First-principles data

* BiIn$_2$K$_2$Sb (C2/m, no. 12): r2SCAN+rVV10 density 5.28 g/cm3, energy above the lowest-energy combination of other phases 2 meV/atom, crystal binding energy relative to isolated atoms 2.54 eV per atom, DOS at E$_F$ 0.01 per eV per atom
* Cs2MgHg2Te4 (C2/c): r2SCAN+rVV10 density 5.87 g/cm3, energy above the lowest-energy combination of other phases 6 meV/atom, crystal binding energy relative to isolated atoms 2.48 eV per atom